{"compound": "a-InGaZnO (In:Ga:Zn = 1:1:2) with one O atom replaced by Cl", "system": "original O coordination: 1 Ga at 1.90 Å, 2 Zn at 2.08 and 2.25 Å, 1 In at 2.09 Å, electron chemical potential at the CBM, referred to half a molecule each of Cl2 and O2", "method": "HSE06", "remark": "a learned potential made the glass; not checked against measurements; one site in one model", "defect formation energy E^f[X^q] for q = +1 [eV]": 1.64}
{"compound": "wurtzite AlN doped with 4.17% B on the cation sites", "system": "(0001)-oriented film at +1% biaxial strain, single Al46B2N48 special quasirandom structure", "method": "r2SCAN+rVV10", "theoretical density [g cm⁻³]": 3.248, "effective IR-active phonon frequency for E ⊥ c [1/cm]": 654, "effective polar phonon frequency along the c axis [1/cm]": 613}
{"compound": "bare Ru(0001)", "system": "reaction [C4H9S]* + Hf(MeCp)2Me(OMe) → Me* + [C4H9S]Hf(MeCp)2(OMe) (Hf(MeCp)2Me(OMe) = methoxo(methyl)bis(methylcyclopentadienyl)hafnium) at a full inhibitor layer of butanethiol (bound by BuSH → C4H9S* + ½ H2; 5.7 per nm²), less one molecule per cell,, 1.57 nm² cell", "method": "r2SCAN+rVV10", "remark": "not checked against measurements; from a constrained structure, not a true saddle", "apparent activation energy relative to the separated reactants [eV]": 3.12, "ETS − EIS, with the adsorbed state as initial state (IS) [eV]": 3.89}
{"compound": "gas-phase reaction MoO(OtBu)4 → MoO(OH)(OtBu)3 + Me2C=CH2", "method": "PBE0-D3(BJ)", "remark": "not checked against measurements", "ΔrH(298 K) [kJ mol⁻¹]": 59.9, "ΔS(298 K, 1 bar) for the reaction [J/(mol K)]": 197}
{"compound": "reaction Mo(N(CH3)2)2* + H* → Mo(N(CH3)2)* + HN(CH3)2* on Si-terminated hexagonal MoSi2(10-11)", "method": "r2SCAN+rVV10//rev-vdW-DF2", "remark": "the same calculation in rev-vdW-DF2 missed its lab check; a lower path, on which other bonds change too, may exist", "energy barrier measured from the isolated adsorbed reactants [eV]": 1.76}
{"compound": "decomposition of adsorbed CHCHC to adsorbed CHC and adsorbed CH on N/Ti-terminated TiN(100)", "method": "harmonic transition-state theory on RPBE//rev-vdW-DF2", "log10 kf(200 °C) in s⁻¹": -6.5, "log10 kf(300 °C) in s⁻¹": -3.1, "log10 kf(400 °C) in s⁻¹": -0.8, "log10 of the site-normalized backward rate constant in s⁻¹ at unit coverages, 300 °C": 3.9}
{"compound": "zirconium nickel phosphide Zr4NiP", "space_group": "No. 124", "system": "DFT-r2SCAN optimised crystal structure", "method": "HSE06 + Boltzmann transport with a constant relaxation time", "remark": "the same calculation in r2SCAN missed its lab check on Hall coefficients for a constant mean free path", "ordinary RH (B ∥ a, B → 0, 295 K) [×10⁻¹⁰ m³/C]": 1.64, "295 K low-field ordinary Hall coefficient (B along c, electrons negative, holes positive) [×10⁻¹⁰ m³/C]": -3.31, "low-field ordinary Hall constant at 295 K, averaged over field directions (positive if hole-like) [×10⁻¹⁰ m³/C]": -0.009}
{"compound": "gas-phase reaction GeMe3(NEt2) → GeMe2(NEt2) + Me", "method": "CCSD(T)//PBE0-D3(BJ)", "enthalpy of bond dissociation at 298 K [kJ mol⁻¹]": 324.0}
{"compound": "amorphous Si3N4 with 4.3 NH2 and 4.3 NH per nm²", "system": "reaction NH2* + tBuCOOH → O2CtBu* + NH3 (tBuCOOH = pivalic acid), 1.16 nm² cell, gas at 10 Pa", "method": "transition-state theory on ωB97M-V//r2SCAN+rVV10", "remark": "r2SCAN+rVV10 missed its lab check on sticking probabilities; its edge-sharing tetrahedra may be unusually reactive; one patch of a glass that a learned potential made; the slab has a lower form", "Arrhenius activation energy at 250 °C, relative to the adsorbed state [eV]": 0.78, "lg(k/s⁻¹) for the reaction starting from the adsorbed state, 250 °C": 5.6, "log kb (base 10, backward reaction, s⁻¹) at 250 °C": 5.8, "log10 of the fraction of impinging molecules that react at 250 °C": -3.1}
{"compound": "clean Cu(111)", "system": "full inhibitor layer of acetylacetone (enol) (bound by Hacac → C5H7O2* + ½ H2), surface cell area 1.48 nm², 2.7 molecules nm⁻²", "method": "r2SCAN+rVV10", "largest gap diameter with the least tightly bound molecule missing [Å]": 4.9, "θ_vdW": 0.86, "D_max of the openings in the layer [Å]": 1.4, "mean molecular height above the surface, measured to the topmost atom [Å]": 4.5}
{"compound": "ion-pair process e⁻ + ScCl3(PH3) → [ScCl3]⁻ + [PH3]⁺ + e⁻ (gas phase)", "method": "CCSD(T)//ωB97X-D3(BJ)", "remark": "not checked against measurements", "thermochemical reaction threshold ΔE(0 K) [eV]": 9.03}
{"compound": "bare amorphous HfO2 surface", "system": "reaction [C2H6N]* + MoO2Cl2 → Cl* + [C2H6N]MoO2Cl at a full inhibitor layer of (dimethylamino)trimethylsilane (bound by SiMe3(NMe2) → SiC3H9* + C2H6N*; 0.8 per nm²), cell footprint 1.19 nm², gas pressure set to 10 Pa", "method": "transition-state theory on optB88-vdW//r2SCAN+rVV10", "remark": "not checked against measurements; from a constrained structure, not a true saddle; in the adsorbed product the ligand only bridges to the surface; one patch of a glass that a learned potential made; with estimated vibrations", "log10 of the site-normalised net rate (s⁻¹) at 250 °C, parallel reactions not considered": 0.2, "log10 of the site-normalised net rate (s⁻¹) at 400 °C, parallel reactions not considered": 0.5, "log10 of the site-normalised net rate (s⁻¹) at 550 °C, parallel reactions not considered": 0.4}
{"compound": "4H-SiC", "space_group": "No. 186", "system": "Ir_Si, Si_h site, net magnetic moment 0 μB when the charge is +1 and 1 μB when it is 0", "method": "HSE06", "generalized coordinate change ΔQ, charge states +1/0 [amu^½ Å]": 0.70, "maximum displacement of any atom between the q = +1 and q = 0 geometries [Å]": 0.08}
{"compound": "amorphous In-Ga-Zn oxide (In:Ga:Zn = 2:2:1)", "system": "Zn atom (bonded to 4 O; 2.50 Å from the defect) at interstitial H (charge -1; as a hydroxyl; nearest metals Ga at 2.3 Å, In at 2.4 Å, In at 2.4 Å, Zn at 2.5 Å and Ga at 2.5 Å)", "method": "LAK on r2SCAN geometries", "remark": "such values missed their lab check; a learned potential made the glass; it may ionize in a larger cell; metals trap two of the electrons, and in HSE06 such forms are almost never as stable as charge +1", "⁶⁷Zn NMR quadrupolar coupling parameter C_Q [MHz]": 31.2}
{"compound": "cyclo[CCHCH(O)CHCHCH] surface species on tungsten (110)", "method": "RPBE//rev-vdW-DF2", "remark": "the same calculation in rev-vdW-DF2 missed its lab check", "ΔE_form with H2O, CH4 and H2 gases as the energy reference [eV]": 6.64}
{"compound": "amorphous In-Ga-Zn-O (In:Ga:Zn = 2:1:1)", "system": "O atom (bonded to 1 In, 1 Ga and 1 Zn; 2.61 Å from the defect) at an O vacancy holding two H (charge 0; as two H on metals; the missing O was bonded to 2 Ga and 1 Zn; nearest metals Ga at 1.9 Å, Zn at 1.9 Å, Ga at 2.2 Å, Ga at 2.8 Å and In at 3.6 Å)", "method": "HSE06 on r2SCAN geometries", "remark": "such values missed their lab check; a learned potential made the glass; includes a lasting rearrangement of the glass", "¹⁷O quadrupole coupling C_Q (eQV_zz/h) [MHz]": 5.70}